{"formula": "Ir Σ9(221) GB + P (interstitial, site 1)", "xc": "PET-MAD (a learned potential)", "segregation energy per defect [eV]": -1.30, "boundary energy [J/m²]": 0.229, "excess volume [Å]": 0.635}
{"formula": "Σ27(552) grain boundary in Mo with O in hole 2 and its roomy atom taken out and S for its tight atom", "xc": "PET-MAD (a learned potential)", "segregation energy per defect [eV]": -2.00, "excess volume [Å]": 1.10}